DFT results

We ran r2SCAN on HSE06 geometries on the C–Ca complex (CN–CaAl) in wurtzite aluminum nitride (space group P6_3mc) (charge -1, spin 1/2, about C3v symmetry, nucleus: Al with 4 N at 1.90 to 1.93 Å, 2.67 Å from the atom with the most spin) (remark: the isotropic part lacks core polarization) and found that its isotropic ²⁷Al hyperfine coupling a is -12.8 MHz and its axial ²⁷Al hyperfine coupling b (A∥ = a + 2b) is 0.91 MHz.
We ran r2SCAN on HSE06 geometries on Hg at the Al position (HgAl) in sapphire (alumina) (charge 0, spin 1/2, about C1 symmetry, nucleus: Al with 6 O at 1.84 to 1.97 Å, 1.89 Å from the atom with the most spin) (remark: the isotropic part lacks core polarization) and found that its isotropic ²⁷Al hyperfine coupling a is -7.06 MHz and its axial ²⁷Al hyperfine coupling b (A∥ = a + 2b) is 0.32 MHz.